Calculated properties

- monoclinic BaCoO₈SSe (space group No. 8): HSE (remark: doubtful: it includes the strain energy of another functional's geometry) mixing energy relative to BaCoS₂O₈ and BaCoSe₂O₈ in the C2/m structure 5.208 meV atom⁻¹